Simulation summary

At the TASK level, oxygen vacancy with 2 incorporated hydrogen atoms near the interface of monoclinic HfO2(001) on amorphous SiO2 (distance to interface 2 = 0.5 Å, in m-HfO2) (remark: one site in one model; a metastable level in HSE06; includes a wider rearrangement of the stack; the same calculation in HSE06 missed its lab check) shows a CTL (+1/0) relative to the m-HfO2 VBM of 0.65 eV.